Simulation summary

PBEsol, quasi-harmonic to first order predicts that Zr4Rh4Si7 (I4/mmm) has an orientationally averaged linear TEC α at room temperature (GGA-PBEsol) of 7.8 ppm/°C, a linear thermal expansivity α averaged from 300 K to 1000 K using the PBEsol functional of 8.5 ppm/°C, an average Grüneisen parameter at room temperature (PBEsol) of 1.81 and a (∂P/∂T)_V at room temperature from PBEsol of 4.46 MPa/K.